At the r2SCAN meta-GGA level, one added atom of germanium in titanium monosilicide [No. 62] (having taken the site of one Si, which it pushed off) shows a Bader charge of Ge of -1.23 e, a magnetic moment of Ge of 0 μB, a relaxation volume of 19.8 Å³, a shortest Ge-Si distance of 2.45 Å and a shortest Ge-Ti distance of 2.56 Å.

According to r2SCAN meta-GGA, the (Ge(Y)–Ge(Y)) defect complex in cubic yttrium sesquioxide (charge -2, on the Y site with 6 O at 2.25 to 2.33 Å and the Y site with 6 O at 2.28 Å, atom: Ge with 3 O at 1.91 to 2.03 Å, part of the defect) has a Bader charge of Ge (ground state) of 1.26 e.

According to r2SCAN meta-GGA, vacancy-assisted germanium migration in Ni2Al3 intermetallic [No. 164] (on Al's site, paired with a vacancy of Al) has a Bader charge of Ge (at the transition state) of -0.36 e, a magnetic moment of Ge (at the transition state) of 0 μB, a relaxation volume (at the transition state) of -3.0 Å³, a shortest Ge-Ni distance (at the transition state) of 2.40 Å and a shortest Ge-Al distance (at the transition state) of 2.74 Å.

At the r2SCAN meta-GGA level, Pd on Ge's site in diamond-cubic Ge [Fd-3m] (at the measured lattice, charge 0) (remark: the ground state's spin is unsure) shows a Bader charge of Ge (mean over 4 atoms 4.1 Å from the defect's centre) of -0.01 e and a Bader charge of Ge (one atom 4.2 Å from the defect's centre) of -0.01 e.

According to r2SCAN meta-GGA, the point defect Ge(Nb) in niobium(III) nitride [No. 187] has a Bader charge of Ge of 0.62 e, a magnetic moment of Ge of 0 μB, a relaxation volume of 0.9 Å³, a shortest Ge-N distance of 2.36 Å and a shortest Ge-Nb distance of 2.88 Å.

At the r2SCAN meta-GGA level, the point defect Ge(i) in tungsten mononitride [No. 221] shows a Bader charge of Ge of 2.21 e, a magnetic moment of Ge of 0 μB, a relaxation volume of 11.0 Å³ and a shortest Ge-N distance of 1.95 Å.

At the r2SCAN meta-GGA level, vacancy-assisted germanium migration in zirconium(IV) carbide [No. 225] (on C's site, paired with a vacancy of C) shows a Bader charge of Ge (at the transition state) of -0.79 e, a magnetic moment of Ge (at the transition state) of 0 μB, a relaxation volume (at the transition state) of 21.9 Å³ and a shortest Ge-C distance (at the transition state) of 1.95 Å.

At the r2SCAN meta-GGA level, germanium diffusing interstitially in ditantalum carbide [No. 164] shows a Bader charge of Ge (in the lowest state) of -1.00 e, a magnetic moment of Ge (in the lowest state) of 0 μB, a relaxation volume (in the lowest state) of 16.1 Å³, a shortest Ge-Ta distance (in the lowest state) of 2.35 Å and a shortest Ge-C distance (in the lowest state) of 2.57 Å.